## CaLaSb4 [Cmmm]
r2SCAN+rVV10 results
La 5d orbital occupancy per atom: 2.0
La 4f orbital occupancy per atom: 0.2
mean energy of the filled lanthanum 4f states measured from the Fermi level: -1.26 eV
Sb 5s orbital occupancy per atom: 1.7
mean energy of the filled antimony 5s states measured from the Fermi level: -9.16 eV
Sb 5p orbital occupancy per atom: 3.6

## Sn2TaS2 [P63/mmc]
r2SCAN+rVV10 results
Sn 5s orbital occupancy per atom: 1.7
mean energy of the filled tin 5s states measured from the Fermi level: -6.29 eV
Sn 5p orbital occupancy per atom: 2.2
mean energy of the filled tin 5p states measured from the Fermi level: -3.21 eV
Ta 5d orbital occupancy per atom: 3.9
S 3p orbital occupancy per atom: 4.5